Calculated properties

Compound; Space group; Functional; Result
Ca2La3N4; C2/m; r2SCAN; magnetic moment 0.00 μB/atom
tetragonal MgGeP2(101) on a tetragonal AgGaS2(101) substrate, coincidence cell 3; -; r2SCAN+rVV10; "W_sep 0.97 J m-2; interfacial dipole shift -0.98 eV"
orthorhombic BaEuSn; Pnma; r2SCAN+U; Curie–Weiss temperature -66 K
Fe2O(CO3)2; C2/c; r2SCAN with spin–orbit coupling; "magnetic anisotropy constant K 0.012 MJ/m³; E_MCA 0.0051 meV per magnetic atom"